Computed values

| Compound | Symmetry | System | Functional | Remark | Result |
|---|---|---|---|---|---|
| atomic H adsorbed on Ru(10-15) precovered with 1.8 dmbd per nm² | - | 1.69 nm² cell, dmbd: 2,3-dimethylbutadiene | r2SCAN+rVV10//rev-vdW-DF2 | the same calculation in rev-vdW-DF2 missed its lab check on clean surfaces | E_f [reference species: H2(g)] -0.77 eV |
| CH3CHCH on (010)-oriented NiSi with a mixed Ni/Si terminating layer (crystal axes chosen so that b < a < c) | - | - | rev-vdW-DF2 | this method missed its lab check | E_f (vs. CH4(g), H2(g)) 1.84 eV |
| Zr(cyclo[C(CH2)CHCHCHCH])(MeCp) adsorbed on Si-terminated ZrSi2(021) (axes c < a < b) | - | - | RPBE//rev-vdW-DF2 | the same calculation in rev-vdW-DF2 missed its lab check | formation energy, ΔE_form, using solid Zr, CH4 gas and H2 gas as references 12.51 eV |
| single H atom adsorbed on Mo(321) with 1.8 preadsorbed C6H5CH2CH3 per nm² | - | 1.67 nm² cell, PhEt: ethylbenzene | rev-vdW-DF2 | this method missed its lab check on clean surfaces | E_f [reference species: H2(g)] -0.74 eV |
| RuAl | Pm-3m | neutral Ru vacancy | RPBE on r2SCAN geometries | not checked against measurements | E_f (bulk Ru reference) 1.62 eV |
| OH on acac-precovered Ir(111) (3.1 acac/nm²) | - | 1.61 nm² cell, acac: acetylacetonate | optB88-vdW//rev-vdW-DF2 | the same calculation in rev-vdW-DF2 missed its lab check on clean surfaces; the layer rearranges into a lower form than its reference; an adsorbed state may be short-lived; the layer has a lower arrangement that the search missed; the search may have missed a lower arrangement of the layer | E_f (vs. H2O(g), H2(g)) 0.16 eV |
| Cl_i point defect near the SiO2-on-Si3N4 interface | - | 2.5 Å into the amorphous SiO2 from interface 2, bonded to 1 N at charge +1, bonded to 1 Si at charge -1, Fermi level at the VBM of amorphous Si3N4, against Cl2 molecules | HISS | one site in one model; its depth differs with its charge; not checked against measurements | defect formation energy E_f for q = +1 1.46 eV |
| an O vacancy near the interface of SiO2 on relaxed Si0.25Ge0.75(001) | - | 0.3 Å into the amorphous SiO2 from interface 1, at a site bonded to 2 Si, Fermi level at the VBM of Si0.25Ge0.75, against O2 molecules | HSE06 | one site in one model; not checked against measurements | defect formation energy E_f for q = 0 4.60 eV |
| one F atom replacing one O atom in amorphous In-Ga oxide (In:Ga atomic ratio 1:2) | - | at an O site originally bonded to Ga at 1.83 Å, In at 2.06 Å, In at 2.15 Å, Fermi level at the conduction band minimum, against ½F2 and ½O2 | r2SCAN | a learned potential made the glass; not checked against measurements; one site in one model; it settled at another place or with other bonds; includes a lasting rearrangement of the glass | E^f (q = +1) -0.94 eV |
| TiO on the mixed nitrogen/titanium-terminated TiN (100) surface | - | - | optB88-vdW//rev-vdW-DF2 | the same calculation in rev-vdW-DF2 missed its lab check | formation energy, ΔE_form, using solid Ti, H2O gas and H2 gas as references -0.87 eV |
| SiH3SiH2SiH2/NbSi2(10-12) (Si-terminated, Si precoverage 13.7 nm⁻²) | - | 1.53 nm² cell | r2SCAN+rVV10//rev-vdW-DF2 | the same calculation in rev-vdW-DF2 missed its lab check on clean surfaces; the layer has a lower arrangement that the search missed | E_f (vs. SiH4(g), H2(g)) -0.93 eV |
| an O vacancy in amorphous In-Hf-Zn oxide (In:Hf:Zn = 3:1:2) | - | mean over sites, Fermi level at the conduction band minimum, against ½O2 | DD-PBE0 | a learned potential made the glass; not checked against measurements | E^f (q = +2) 3.77 eV |
| CH3O adsorbed on the (111) face of rhodium with an existing adlayer of 1.9 EtCp/nm² | - | 1.57 nm² cell | optB88-vdW//rev-vdW-DF2 | the same calculation in rev-vdW-DF2 missed its lab check on clean surfaces | formation energy relative to CH4(g), H2O(g) and H2(g) 0.89 eV |
| an O vacancy holding one H in amorphous In-Si oxide (In:Si = 14:1) | - | mean over sites, Fermi level at the conduction band minimum, against ½O2 and ½H2 | DD-PBE0 | a learned potential made the glass; not checked against measurements | E^f (q = +1) 2.93 eV |
| CH3CHOH on the (111) surface of platinum | - | - | r2SCAN+rVV10//rev-vdW-DF2 | the same calculation in rev-vdW-DF2 missed its lab check | formation energy relative to CH4(g), H2O(g) and H2(g) 1.17 eV |
| CH2CHCH2O adsorbed on Ni(111) | - | - | optB88-vdW//rev-vdW-DF2 | the same calculation in rev-vdW-DF2 missed its lab check | formation energy relative to CH4(g), H2O(g) and H2(g) 2.62 eV |
| interstitial H atom near the interface of a SiO2 layer on Si(001) | - | 0.6 Å into the amorphous SiO2 from interface 1, bonded to 2 Si at charge +1, bonded to 1 Si at charge -1, Fermi level at the VBM of Si, against H2 molecules | r2SCAN | one site in one model; not checked against measurements | defect formation energy E_f for q = -1 1.81 eV |
| oxygen vacancy near the Si2N2O/Si(001) interface | - | 0.3 Å into the amorphous Si2N2O from interface 1, at a site bonded to 2 Si, Fermi level at the VBM of Si, against O2 molecules | HISS | one site in one model; the carrier is trapped on other atoms nearby; not checked against measurements | defect formation energy E_f for q = +1 5.38 eV |
| AlH2(N(CH3)3) adsorbed on Al/Cu-terminated θ-CuAl2(101) | - | - | optB88-vdW//rev-vdW-DF2 | the same calculation in rev-vdW-DF2 missed its lab check | ΔE_form (ref. Al(s), CH4(g), NH3(g), H2(g)) 1.25 eV |
| N on O's site near the interface of amorphous HfO2 on amorphous InGa3Zn2O8 | - | 2.3 Å into the amorphous InGa3Zn2O8 from interface 1, at a site bonded to 2 Ga + 1 In, Fermi level at the VBM of amorphous InGa3Zn2O8, against N2 molecules and O2 molecules | r2SCAN | one site in one model; includes a wider rearrangement of the stack; not converged with the cell's size; its depth differs with its charge; not checked against measurements | defect formation energy E_f for q = +5 -1.17 eV; defect formation energy E_f for q = +4 -0.98 eV |
| surface-bound Ni(CH3)Cl on aluminum-terminated Ni2Al3(10-11) | - | - | r2SCAN+rVV10//rev-vdW-DF2 | the same calculation in rev-vdW-DF2 missed its lab check | ΔE_form (ref. Ni(s), CH4(g), HCl(g), H2(g)) -2.18 eV |
| Si vacancy near the interface of a SiO2 layer on 4H-SiC(11-20) | - | 0.7 Å into the 4H-SiC from interface 2, at a site bonded to 3 C + 1 O, Fermi level at the VBM of 4H-SiC, against Si | HISS | one site in one model; the defect moves or rebonds away from this site; includes a wider rearrangement of the stack; its rebonding leaves an atom further out short of a bond; a broken-symmetry spin state; not checked against measurements | defect formation energy E_f for q = 0 4.71 eV |
| SiBrN(CH3)2 adsorbate on a Si/Ti-terminated (131) slab of C54-type TiSi2 (bulk axes a < b < c) | - | - | RPBE//rev-vdW-DF2 | the same calculation in rev-vdW-DF2 missed its lab check; a pose with a barely broken bond is lower; some starts fell apart, so it may be short-lived | E_f vs. CH4(g), NH3(g), SiH4(g), HBr(g) and H2(g) 0.76 eV |
| a-In-Mg-O (In:Mg = 5:1) containing an H_i defect | - | mean over 5 sites with 2 In + 1 Mg around the hydroxyl's O, Fermi level at the conduction band minimum, against ½H2 | HSE06 | a learned potential made the glass; not checked against measurements | E^f (q = +1) -0.99 eV |
| missing Si atom close to the Al2O3/Si(001) heterointerface | - | 4.6 Å into the Si from interface 2, the lower (001) face of Si against Al2O3, at a site bonded to 4 Si, Fermi level at the VBM of Si, against Si | HSE06 | one site in one model; a nearby site is lower; a lower state of another sort isn't counted; not checked against measurements | defect formation energy E_f for q = -1 4.47 eV |
| Mo(PF3)* on the Mo/N-terminated β-Mo2N(001) surface | - | - | RPBE//rev-vdW-DF2 | the same calculation in rev-vdW-DF2 missed its lab check | ΔE_form (ref. Mo(s), HF(g), PH3(g), H2(g)) 0.07 eV |
| H on IrSi(011) (b < a < c), Si-terminated and precovered with 10.2 P adatoms/nm² | - | 1.57 nm² cell | optB88-vdW//rev-vdW-DF2 | the same calculation in rev-vdW-DF2 missed its lab check on clean surfaces; the surface itself rearranges | E_f [reference species: H2(g)] -0.17 eV; change in adsorbate binding energy from the clean surface (positive = weakened, negative = strengthened) 0.12 eV |
| SiH2 adsorbed on Ni-terminated δ-Ni2Si(100) (axes b < a < c) precovered with 2.9 PF3 per nm² | - | 1.05 nm² cell | r2SCAN+rVV10//rev-vdW-DF2 | the same calculation in rev-vdW-DF2 missed its lab check on clean surfaces; the layer rearranges into a higher form than its reference, and a lower one may exist | E_f (vs. SiH4(g), H2(g)) -1.17 eV; change in adsorbate binding energy from the clean surface (positive = weakened, negative = strengthened) 0.26 eV |
| SiH3SiH2 on tetragonal MoSi2(112), Si-terminated, precovered with C6H6 (1.8 nm⁻²) | - | 1.65 nm² cell | rev-vdW-DF2 | this method missed its lab check on clean surfaces | E_f (vs. SiH4(g), H2(g)) -0.77 eV |
| CH2C(CH2)NCCH2 adsorbed on Co/Si-terminated CoSi2(110) | - | - | optB88-vdW//rev-vdW-DF2 | the same calculation in rev-vdW-DF2 missed its lab check | formation energy relative to CH4(g), NH3(g) and H2(g) 4.96 eV |
| O_i defect in amorphous In-Ga-Zn oxide, cation ratio In:Ga:Zn = 1:4:1 | - | mean over sites, Fermi level at the conduction band minimum, against ½O2 | HSE06 (relaxed in HSE06) | a learned potential made the glass; not checked against measurements, and a related check on crystals missed | E^f (q = -1) -0.04 eV |
| one F atom replacing one O atom in amorphous Ga-Zn oxide (Ga:Zn atomic ratio 5:1) | - | mean over 3 sites with 1 Ga + 1 Zn around the defect's anion, Fermi level at the conduction band minimum, against ½F2 and ½O2 | HSE06 | a learned potential made the glass; not checked against measurements | E^f (q = -1) 0.06 eV |